DFT results

* Ga3NAs2 (P3m1), (11-20) surface, 3.7 Å film: DFT (PBEsol) mean distance to the closest neighbouring atom 2.128 Å, slab thickness d between the centres of the outermost atoms 2.804 Å, shortest interatomic distance 1.867 Å